First-principles data

[PBEsol] Zn2GaMg intermetallic in Pmma, +1% [001] uniaxial strain: calculated electronic band gap = 0.00 eV